Computed values

We ran r2SCAN+rVV10 on the etch step *RuO + *O → RuO2(g) (the Ru is an adatom, and takes O from the terrace) on Ru(10-10) with 9.8 O per nm² on its terrace (0.92 nm² cell) (remark: r2SCAN+rVV10's magnetism here may be an artefact) and found that its Bader charge of the reacting O atom at the transition state is -0.92 e.